We ran SG4 on As3B4GaPSb (#1) (-1.6% uniaxial strain along [100]) and found that its volume is 15.2 Å³ per atom.

When GaN3Sc2 (#164) (+0.5% biaxial strain in the (0001) plane) is calculated with HSE06, the calculated smallest direct gap is 3.226 eV.

When AgS2Y (#25) is calculated with MS0 (remark: doubtful: the gap is so narrow that the bands may be crossed or inverted), the calculated band gap is 0.12 eV.

We ran PET-MAD-S 1.6 (machine-learned potential) on BiCuOTe (#129) (+0.75% uniaxial strain along [100]) and found that its volume is 19.7 Å³ per atom.

When O3PbSi (#221) (-1.5% biaxial strain in the (001) plane) is calculated with LC-ωPBE, the calculated band gap is 8.03 eV.

We ran TPSS on Al2GeMgN4 (#121) (+3% biaxial strain in the (100) plane, other dimensions held) and found that its calculated band gap is 2.85 eV.

We ran HSE06 on InN5Sc2Y2 (#107) and found that its formation energy is -1.45 eV per atom.

We ran r2SCAN+SOC on Ba2Ga2NbO10Ta (#2) and found that its calculated smallest direct gap is 3.723 eV.